Computed values

* Hg$_2$GeSiSb$_4$ (I$\bar{4}$), (114) surface plane: r2SCAN+rVV10 surface energy 0.55 J/m2
* RhZn6 (Cmmm), (221) surface: r2SCAN+rVV10 work function 4.59 eV